Q: What does RPBE on rescaled r2SCAN geometries give for He bound to the Rh vacancy in RhAl [Pm-3m] (helium with 8 Al and 6 Rh in its coordination shell) (remark: not checked against measurements)?
A: The binding energy of interstitial He to the vacancy (positive if they attract, without zero-point energy) is 3.81 eV and the binding energy of interstitial He to the vacancy (positive if they attract, with zero-point energy from r2SCAN) is 3.83 eV.